{"compound": "N_Si substitutional impurity at the CoSi₂(111)∥Si(111) interface, type-A orientation", "system": "1.95×10¹⁴ per cm²", "method": "HSE06 hybrid DFT", "remark": "another sort of site lies lower; the contact is strongly strained; an idealized interface; the same calculation in r2SCAN failed its lab check", "energy relative to the main interface site (in place of Si, in the second atomic layer of Si) [eV]": 0.00, "energy relative to the main interface site (as an interstitial, in the interface) [eV]": -1.10, "energy relative to the main interface site (in place of Si, in the interior of CoSi2) [eV]": 2.08}
{"compound": "AlGaSb₂(110)/Hf interface", "method": "r2SCAN meta-GGA", "interface energy [J/m²]": 0.20}
{"compound": "HfS₂(0001) with a Cd(0001) overlayer", "method": "r²SCAN+rVV10", "shortest distance across [Å]": 2.90, "interface dipole [eV]": -1.26}
{"compound": "MgGeP₂(001)/InGaAs₂(001) [zincblende (100)] heterojunction", "method": "r²SCAN+rVV10", "remark": "not checked against measurements", "valence offset (film less substrate) [eV]": -0.69, "conduction offset (film less substrate) [eV]": 0.76}
{"compound": "TiW(100) [bcc (100)] on an OsAs₂(101) substrate", "method": "r²SCAN+rVV10 with HSE06 band edges", "remark": "this method failed a lab check: a barrier's change between two metals on one substrate", "electron barrier [eV]": 0.55, "hole barrier [eV]": 0.70}
{"compound": "aluminum substituted for gallium or indium at the interface between In₀.₅Ga₀.₅P and the GaAs(001) substrate", "system": "1.56×10¹⁴ per cm²", "method": "r2SCAN meta-GGA", "segregation energy (from the interior of GaAs) [eV]": -0.10, "segregation energy (from the interior of In0.5Ga0.5P) [eV]": 0.07, "partition energy (inside In0.5Ga0.5P less inside GaAs) [eV]": -0.17, "shift of the band offsets (In0.5Ga0.5P less GaAs) [eV]": -0.01}
{"compound": "Pt in place of Mo at the interface of MoSi2(110) on Si(111)", "system": "1.95×10¹⁴ per cm²", "method": "r2SCAN meta-GGA", "remark": "another sort of site lies lower; a nearly equal site gives another shift; a lone dopant may differ; an idealized interface; this method failed its lab check", "shift of the electron barrier (doped less clean) [eV]": -0.11}
{"compound": "V-terminated 211 MAX-structured V₂AlC(0001)/Ca(111) interface", "method": "r²SCAN+rVV10", "work of separation [J/m²]": 2.33, "work of adhesion (at most twice the metal's surface energy) [J/m²]": 1.12, "contact angle [degrees]": 0, "spacing [Å]": 2.73}
{"compound": "cubic ZnS(110) with a SrMg₂As₂(0001) overlayer", "method": "r²SCAN+rVV10", "work of separation [J/m²]": 0.79, "shortest distance across [Å]": 2.41, "interface dipole [eV]": -1.53}
{"compound": "Al₂O₃(011̄2) (corundum type)/Ru(0001) interface", "method": "r²SCAN+rVV10", "remark": "this method failed a lab check: a work of adhesion's change between two substrates", "work of separation [J/m²]": 1.61, "work of adhesion (at most twice the metal's surface energy) [J/m²]": 1.61, "contact angle [degrees]": 120}
{"compound": "interface of GaAs₁₋ₓPₓ (x = 0.125) with GaAs₁₋ₓSbₓ (x = 0.1875) on a (001) GaAs substrate", "method": "HSE06 with spin–orbit coupling", "electron barrier from the first layer into the second [eV]": -0.076, "hole barrier from the first layer into the second [eV]": -0.336, "calculated first layer's gap [eV]": 1.401, "calculated second layer's gap [eV]": 0.989}
{"compound": "I4/mmm TiGa3(112) on C2/c BiO2(100)", "method": "r²SCAN+rVV10", "remark": "this method failed a lab check: work of separation", "work of separation [J/m²]": 2.03}